LDA on r2SCAN+rVV10 geometries gives a free-standing (111) slab of monoclinic (P21/c) Hf0.5Zr0.5O2 with 6 cation layers (Hf and Zr in alternate planes, bare, doped with 1 Sr for Hf and 1 O vacancy per 49 Å² cell, dopants in the second cation layer) (remark: the same calculation in r2SCAN+rVV10 missed its lab check) a dopant segregation energy referenced to the mid-film site, negative when segregation is favored of -1.185 eV per Sr.